Simulation summary

CdZn$_{7}$S$_{7}$Se (No. 156); DFT-r2SCAN; average electron effective mass 0.19 m₀
Ag2ZnSiO4 (Pc); DFT-r2SCAN (remark: doubtful); hole effective mass (harmonic mean over directions) 2.959 m₀
U$_{3}$O$_{8}$ (No. 162); DFT-PBEsol; formation enthalpy -2.9 eV/atom [expt.: U3O8 (orthorhombic, Amm2): formation enthalpy = -3574.8 kJ/mol (298 K)]
Mo$_{8}$Pd (No. 139); SevenNet-0 (machine-learned potential); VRH shear modulus G 33.17 GPa; isotropic Young's modulus in the Voigt–Reuss–Hill (VRH) scheme 95.09 GPa; C$_{11}$ 271.2 GPa; C$_{12}$ 216.1 GPa; C$_{13}$ 221.2 GPa; C$_{33}$ 288.7 GPa
TiFeCoSi (No. 216); DFT-PBEsol; mean density of states in a window of roughly ±0.4 eV centred on E$_{F}$ 0.583 states/eV per atom; spin polarisation near the Fermi level 57.28 %; maximum site-projected spin moment 0.607 μ_B
AgSc$_{2}$CSn (No. 123); PET-OMAD-S (machine-learned potential); formation enthalpy -0.4 eV/atom
Ag3Al5 (Pmmm); DFT-r2SCAN; volume per atom 17 A^3/atom
Zn$_{6}$TiO$_{8}$ (No. 225); rigid-ion Morse (force field) (remark: without LO-TO splitting); highest phonon wavenumber at q = 0 (without LO–TO splitting) 808 1/cm